DFT-HSE06 run on monoclinic HfO2 (P21/c), interstitial O next to interstitial O, in its lowest form at each charge (remark: the supercell may bias an open shell's anisotropy; not checked against measurements) finished: lowest principal value of the elastic dipole (positive if it expands the crystal) (charge +1, Fermi level at the valence band top) = 6.5 eV, middle principal value of the elastic dipole (positive if it expands the crystal) (charge +1, Fermi level at the valence band top) = 14.2 eV, highest principal value of the elastic dipole (positive if it expands the crystal) (charge +1, Fermi level at the valence band top) = 16.2 eV
r²SCAN + SOC + Boltzmann transport with a constant mean free path run on T′-PdLa2O4, r2SCAN structure (remark: the same calculation in r2SCAN missed its lab check; it has a gap, or nearly one, in some functional, so may be no metal; the mean Hall coefficient's sign depends on the scattering that is assumed; may not be converged; so anisotropic that a polycrystal's value can lie far from the mean; numerically unsure, as it hardly conducts in one direction) finished: ordinary weak-field Hall coefficient at 295 K (negative if electron-like) (field along a) = 27.9 ×10⁻¹⁰ m³/C, ordinary weak-field Hall coefficient at 295 K (negative if electron-like) (field along c) = -2.83 ×10⁻¹⁰ m³/C, ordinary weak-field Hall coefficient at 295 K (negative if electron-like) (averaged over directions) = 17.6 ×10⁻¹⁰ m³/C
HISS run on a regular O atom near the interface of amorphous HfO2 on amorphous In2O3, 1.6 Å into the amorphous In2O3 from interface 2, total charge +1, reaction: O-H → H on another O, sought towards the channel's middle (remark: one path at one site in one model; the reactants have a lower arrangement; not checked against measurements) finished: forward barrier = 0.52 eV, reaction energy (final less initial state) = -0.12 eV
detailed balance with unit sticking on r²SCAN+rVV10//rev-vdW-DF2 run on Ru(CH3)Cp(CO)2 adsorbed on Ru(0001) (remark: the same calculation in rev-vdW-DF2 missed its lab check on binding energies) finished: log10 of the desorption rate constant in s⁻¹ (200 °C) = -16.3, log10 of the desorption rate constant in s⁻¹ (300 °C) = -10.1, log10 of the desorption rate constant in s⁻¹ (400 °C) = -5.8
LAK with a full core hole on r²SCAN geometries run on amorphous oxide with a metal composition of In:Ga:Zn = 2:1:1, O atom (of those within 4 Å) whose 1s level changes most at an O vacancy (charge 0) (remark: such values missed their lab check; a learned potential made the glass; some sites may ionize in a larger cell; some sites include a lasting rearrangement of the glass) finished: centroid of the O K-edge absorption (over 528 to 548 eV, with 1 eV broadening, calibrated to ZnO's measured peak, mean over 16 sites) = 538.46 eV, centroid of the O K-edge absorption (over 528 to 548 eV, with 1 eV broadening, calibrated to ZnO's measured peak, lowest of 16 sites) = 537.81 eV, centroid of the O K-edge absorption (over 528 to 548 eV, with 1 eV broadening, calibrated to ZnO's measured peak, highest of 16 sites) = 539.03 eV, scatter (1σ) of the centroid of the O K-edge absorption (over 16 sites) = 0.30 eV, centroid of the O K-edge absorption (over 528 to 548 eV, with 1 eV broadening, calibrated to ZnO's measured peak, mean over the 3 sites where it's bonded to 2 In and 1 Ga) = 538.71 eV, centroid of the O K-edge absorption (over 528 to 548 eV, with 1 eV broadening, calibrated to ZnO's measured peak, mean over the 4 sites where it's bonded to 2 In and 1 Zn) = 538.34 eV
harmonic transition-state theory on RPBE//rev-vdW-DF2 run on formation of AlCl* and acac* from Al(acac)Cl* on the Al/Rh-terminated (110) face of RhAl, acac: acetylacetonate (remark: no saddle was found on the path) finished: log10 of the forward rate constant in s⁻¹ (200 °C) = 7.6, log10 of the forward rate constant in s⁻¹ (300 °C) = 8.9, log10 of the forward rate constant in s⁻¹ (400 °C) = 9.8, log10 of the backward rate constant in s⁻¹ (300 °C, per site at unit coverages) = 13.1
DFT-r2SCAN run on TiAl2 (Cmmm, orthorhombic), aluminum vacancy (V_Al), with the a axis shorter than b (remark: this method missed its lab check on diffusion in compounds) finished: effective formation energy (stoichiometric crystal at 300 °C) = 1.80 eV
DFT-HSE06 run on an O vacancy with 2 N in place of 2 O beside it near the interface of amorphous SiO2 on amorphous InGaZnO4, 1.2 Å into the amorphous InGaZnO4 from interface 2 (remark: one site in one model; shallow levels aren't counted) finished: stable charge with the Fermi level at the VBM of amorphous InGaZnO4 = 1 e, stable charge with the Fermi level at the CBM of amorphous InGaZnO4 = 0.00 e
transition-state theory on optB88-vdW//r²SCAN+rVV10 run on amorphous Al2O3 with 7.2×10¹⁴ OH/cm², reaction CHO2* + H2 → HCOOH + H* at a full inhibitor layer of HCOOH (bound by HCOOH + OH* → CHO2* + H2O; 4.5 per nm²), 1.11 nm² cell, gas at 10 Pa (remark: r2SCAN+rVV10 missed its lab check on layers' densities and losses; one patch of a glass that a learned potential made; the slab has a lower form) finished: Arrhenius activation energy of the reaction from the adsorbed state (250 °C) = 1.47 eV, log10 of the rate constant of the reaction from the adsorbed state in s⁻¹ (250 °C) = -3.2, log10 of the reverse rate constant in s⁻¹ (250 °C) = 11.5, Arrhenius activation energy of desorption of the gaseous product (250 °C) = 0.99 eV, log10 of the rate constant of desorption of the gaseous product in s⁻¹ (250 °C) = 7.5, log10 of the reaction probability per collision (250 °C) = -19.8
r²SCAN+rVV10 run on polar orthorhombic (Pca21) HfO2 with Zr on 75% of the cation sites, stress-free, one quasi-random Zr24Hf8O64 cell, lowest unconstrained path found for polarization reversal in 32 formula units finished: volume per cation site (at the transition state) = 33.78 Å³, calculated band gap (at the transition state) = 4.75 eV
DFT-HSE06 run on missing nitrogen atom near the interface of Al0.25Ga0.75N coherently grown on GaN(0001), 1.0 Å into the Al0.25Ga0.75N from interface 1, the Ga face, (0001), of GaN against Al0.25Ga0.75N, at a site bonded to 4 Ga (remark: one site in one model; a metastable level; this method missed its lab check) finished: vertical level above valence band of GaN (charge +3 to +2) = 1.46 eV, relaxation energy after the vertical transition (charge +3 to +2) = 0.94 eV, vertical level above valence band of GaN (charge +2 to +3) = -0.26 eV, relaxation energy after the vertical transition (charge +2 to +3) = 0.77 eV, mass-weighted displacement ΔQ between the charge states (+3/+2) = 3.9 amu^½ Å
ωB97M-V/SMD//B3LYP-D4 run on the aqueous cleavage of the Ge-Ge bond of Ge(GeH3)F2-GeH3 (a cluster model of germanium) by water, 3 further explicit waters, in pure water, direct path with no adduct (remark: this method missed its lab check; the change with temperature is unreliable; ωB97M-V's barriers for Ge and SiGe are far above those from measured etch rates) finished: Gibbs energy barrier at 80 °C (largest rise from the reactants or any minimum reached first) = 152.9 kJ/mol, log10 of the Eyring rate per bond in s⁻¹ (80 °C, in pure water) = -9.7, Gibbs energy barrier at 160 °C (largest rise from the reactants or any minimum reached first) = 166.5 kJ/mol, log10 of the Eyring rate per bond in s⁻¹ (160 °C, in pure water) = -7.1
r²SCAN+rVV10 run on bare β-Si3N4(0001), reaction Si2Cl6 → SiCl3* + SiCl3* (dissociative adsorption; SiCl3 = trichlorosilyl), 1.50 nm² cell finished: Si-N distance at the transition state (a bond that the reaction forms) = 1.70 Å, Si-Si distance at the transition state (a bond that the reaction forms) = 2.76 Å, Si-Si distance at the transition state (a bond that the reaction breaks) = 2.71 Å
r²SCAN on r²SCAN+rVV10 geometries run on Si27C18O45H54 model of porous organosilicate glass (SiCOH) with two methyls for every three silicon atoms, one He atom, at one cell's bottleneck, centred 2.95 Å from the nearest atom of the undisturbed glass, closest contact He to H 2.96 Å (remark: not checked against measurements; the glass is a bond-switching model) finished: barrier to permeation (highest point of the easiest path through the glass, relative to the free gas) = 0.00 eV, barrier to diffusion (highest point of the easiest path through the glass, relative to the lowest site) = 0.00 eV
rev-vdW-DF2 run on hydroxylated wurtzite ZnO(0001), with 5.6 bridging OH per nm², band of the rock of CH3 bonded to Si (mixed with the antisymmetric Si-C stretch of CH3 bonded to Si; the 3rd highest in wavenumber of 3 such; 2 modes per cell) at the reacting site after the step O-H* + SiMe3(NMe2) → O-SiMe3* + HNMe2, 1.1 nm² cell (remark: not checked against measurements; the slab has an unscreened polarization field; the product may have lower forms) finished: infrared intensity (per cell, field normal to the surface) = 0.0 km/mol
harmonic transition-state theory on RPBE//rev-vdW-DF2 run on decomposition of chemisorbed or physisorbed SiH2F to surface-bound SiHF and H on Co/Si-terminated CoSi(100) finished: log10 of the forward rate constant in s⁻¹ (200 °C) = 10.5, log10 of the forward rate constant in s⁻¹ (300 °C) = 11.0, log10 of the forward rate constant in s⁻¹ (400 °C) = 11.3, log10 of the backward rate constant in s⁻¹ (300 °C, per site at unit coverages) = 13.1
a collision-limit estimate on CCSD(T)//PBE0-D3(BJ) run on gas-phase reaction Ga(NMe2)(OH)2 → Ga(OH)2 + NMe2 (remark: not checked against measurements) finished: log10 of an upper bound on the high-pressure rate constant in s⁻¹ (200 °C) = -15.9, log10 of an upper bound on the high-pressure rate constant in s⁻¹ (300 °C) = -9.8, log10 of an upper bound on the high-pressure rate constant in s⁻¹ (400 °C) = -5.6
LAK on r²SCAN geometries run on amorphous oxide with a metal composition of In:Ga:Zn = 2:1:3, Zn atom (neighbours O at 1.95, 1.98, 2.01 and 2.06 Å; H at 1.88 Å; nearest metal Zn at 2.87 Å; 1.88 Å from the defect) at interstitial H (charge 0; as H on metal; nearest metals Zn at 1.8 Å, Zn at 1.9 Å, Zn at 2.6 Å, Ga at 2.6 Å and Zn at 3.0 Å) (remark: a learned potential made the glass; the structure isn't a minimum in HSE06; this form is never the stable one in HSE06) finished: net s spin on the atom (in its PAW sphere) = -0.008 electrons, net p spin on the atom (in its PAW sphere) = 0.002 electrons, net d spin on the atom (in its PAW sphere) = 0.044 electrons
PBE0-D3(BJ)/SMD//B3LYP-D4 with no outer waters run on aqueous conversion of [VO2(C4H4O6)(H2O)]⁻ (distorted trigonal bipyramidal, singlet, ligand bound by 1 alcohol O and 1 carboxyl O, protonated at alcohol O and carboxyl O) to [VO(C4H3O6)(OH)(H2O)]⁻ (octahedral, singlet, ligand bound by 1 alcohol O and 2 carboxyl O, protonated at alcohol O), balanced by liquid water; ligand, in any protonation state: L-tartrate (remark: not checked against measurements) finished: standard Gibbs energy change at 25 °C = 12.6 kJ/mol
detailed balance with unit sticking on RPBE//rev-vdW-DF2 run on NHNH adsorbed on the Hf/N termination of HfN(100) (remark: the same calculation in rev-vdW-DF2 missed its lab check on binding energies; the program warned about an electronic state) finished: log10 of the desorption rate constant in s⁻¹ (200 °C) = -8.2, log10 of the desorption rate constant in s⁻¹ (300 °C) = -3.9, log10 of the desorption rate constant in s⁻¹ (400 °C) = -0.9
r²SCAN+rVV10 run on Ce-doped t-ZrO2 (P42/nmc, 6.25% Ce on cation sites), clamped to the polar phase's (001) plane at +2% biaxial strain, in its own lowest orientation, one quasi-random Zr30Ce2O64 cell (remark: the tetragonal cell is distorted, and is tetragonal only on average) finished: effective coordination number of Ce = 6.6, mean bond length of Ce = 2.258 Å, effective coordination number of Zr = 6.4, mean bond length of Zr = 2.137 Å, effective coordination number of O = 3.3, mean bond length of O = 2.146 Å
detailed balance with unit sticking on r²SCAN+rVV10//rev-vdW-DF2 run on SiClF3 on (010)-oriented NiSi with a mixed Ni/Si terminating layer (crystal axes chosen so that b < a < c) (remark: the same calculation in rev-vdW-DF2 missed its lab check on binding energies) finished: log10 of the desorption rate constant in s⁻¹ (200 °C) = 12.8, log10 of the desorption rate constant in s⁻¹ (300 °C) = 13.1, log10 of the desorption rate constant in s⁻¹ (400 °C) = 13.4
scalar-relativistic r²SCAN run on neutral Zn atom interacting with a neutral Ta atom in vacuum, lowest electronic state found, positive if the Ta end is positive finished: dipole moment (0.35 Å apart) = 0.13 D, dipole moment (0.4 Å apart) = 1.79 D, dipole moment (0.45 Å apart) = 2.08 D, dipole moment (0.5 Å apart) = 2.34 D, dipole moment (0.6 Å apart) = 3.79 D, dipole moment (0.7 Å apart) = 4.00 D
PBE0-D3(BJ) on r²SCAN+rVV10 geometries run on methyl-terminated OSG (SiCOH) with Me/Si = 1.0 (Si22C22O33H66 cell), reaction Si-O + HCl → Si-Cl + H-O of one molecule with one Si-O bond, at one 1.63 Å bond picked as typical, with the attacked Si bonded to 3 O and 1 C, and the leaving O to 2 Si at an angle of 145° to the bond (remark: not checked against measurements; the glass is a bond-switching model) finished: energy of the molecule beside the bond before it reacts (relative to the free gas and the empty glass) = -0.48 eV